NiBO3 (R-3c) by r2SCAN+U → field gradient Vzz (Ni) -0.51 ×10²¹ V/m², field gradient's asymmetry (Ni) 0.00, quadrupole coupling size (Ni) 1.99 MHz, highest NQR line (Ni) 0.995 MHz, field gradient Vzz (B) 2.76 ×10²¹ V/m², field gradient's asymmetry (B) 0.00
ZrAuZn4 (P6/mmm) by r²SCAN → field gradient Vzz (Zr) -7.53 ×10²¹ V/m², field gradient's asymmetry (Zr) 0.00, quadrupole coupling size (Zr) 32.1 MHz, highest NQR line (Zr) 9.62 MHz, field gradient Vzz (Zn) 5.19 ×10²¹ V/m², field gradient's asymmetry (Zn) 0.00
C16H16I2O14Zn2 (C2) by r2SCAN+rVV10 → field gradient Vzz (I) 109 ×10²¹ V/m², field gradient's asymmetry (I) 0.16, quadrupole coupling size (I) 1809 MHz, highest NQR line (I) 540 MHz
AcThPt2 (R-3m) by r²SCAN → field gradient Vzz (Ac) -5.21 ×10²¹ V/m², field gradient's asymmetry (Ac) 0.00, field gradient Vzz (Th) 3.98 ×10²¹ V/m², field gradient's asymmetry (Th) 0.00, quadrupole coupling size (Th) 299 MHz, highest NQR line (Th) 89.7 MHz
MgRuZn (Imma) by r²SCAN → field gradient Vzz (Mg) -0.79 ×10²¹ V/m², field gradient's asymmetry (Mg) 0.47, quadrupole coupling size (Mg) 3.79 MHz, highest NQR line (Mg) 1.09 MHz, field gradient Vzz (Ru) 7.07 ×10²¹ V/m², field gradient's asymmetry (Ru) 0.82
SrGdFe4C4 (P4/mmm) by r²SCAN → field gradient Vzz (Sr) -9.21 ×10²¹ V/m², field gradient's asymmetry (Sr) 0.04, quadrupole coupling size (Sr) 67.9 MHz, highest NQR line (Sr) 11.3 MHz, field gradient Vzz (Gd) -15.9 ×10²¹ V/m², field gradient's asymmetry (Gd) 0.02
CsK2PuBr6 (P21/c) by r2SCAN+U → field gradient Vzz (Cs) 1.49 ×10²¹ V/m², field gradient's asymmetry (Cs) 0.88, quadrupole coupling size (Cs) 0.124 MHz, highest NQR line (Cs) 0.024 MHz, field gradient Vzz (K) -1.24 ×10²¹ V/m², field gradient's asymmetry (K) 0.87
ZrPd6Zn (P4/mmm) by r²SCAN → field gradient Vzz (Zr) -3.34 ×10²¹ V/m², field gradient's asymmetry (Zr) 0.00, quadrupole coupling size (Zr) 14.2 MHz, highest NQR line (Zr) 4.26 MHz, field gradient Vzz (Zn) 0.81 ×10²¹ V/m², field gradient's asymmetry (Zn) 0.00